Calculated properties

| crystal | space group | method | first-shell ⟨d⟩ at the F site [Å] |
|---|---|---|---|
| C9H3F2NO2S | #15 | r2SCAN+D3(BJ) | 1.336 |